Computed values

clean GaN(10-10) slab, band of the Si-N stretch of N bonded to three Ga and Si (mixed with the symmetric Ga-N stretch of N bonded to three Ga and Si; one mode per cell) at the reacting site after the step SiMe3(NMe2) → SiMe3* + NMe2*, computational cell 1.0 nm² in area
functional: PBEsol
remark: not checked against measurements; the product may have lower forms
infrared intensity (per cell, field normal to the surface): 43 km/mol

GaN (wurtzite), Zn content 8.33% and Ti content 8.33% of cation sites, Ga40Zn4Ti4N48 SQS (one configuration), (0001) film strained biaxially by +2%, homogeneous +P to -P or reverse switching through the layered hexagonal structure
functional: r2SCAN
remark: the same calculation in r2SCAN+rVV10 missed its lab check; real films switch at far lower fields
intrinsic coercive field from the path's steepest slope (forward): 30.1 MV/cm
intrinsic coercive field from the path's steepest slope (backward): 29.6 MV/cm